{"compound": "non-crystalline In-Zn oxide of metal composition In:Zn = 5:1", "system": "O atom (bonded to 3 In and 1 Zn; 3.33 Å from the defect) at interstitial H (charge +1; as a hydroxyl; nearest metals In at 2.4 Å, Zn at 2.5 Å, In at 2.6 Å, Zn at 2.9 Å and In at 3.2 Å)", "method": "r2SCAN meta-GGA", "remark": "not checked against measurements; a learned potential made the glass; without the cell's charged background, about 0.2 eV higher per unit of positive charge; with the core hole its sign may differ", "initial-state contribution to the O 1s binding energy shift from the average over O atoms in the defect-free film [eV]": 0.14, "initial-state O 1s core-level binding energy shift relative to the same atom in the defect-free structure [eV]": 0.24}
{"compound": "amorphous In2O3", "system": "O atom (neighbours In at 2.02 Å (which has 5 O), In at 2.15 Å (6 O), In at 2.17 Å (5 O)), defect-free, quenched sample 2", "method": "r2SCAN meta-GGA", "remark": "not checked against measurements; a learned potential made the glass", "initial-state contribution to the O 1s binding energy shift from the average over O atoms in the defect-free film [eV]": -0.09}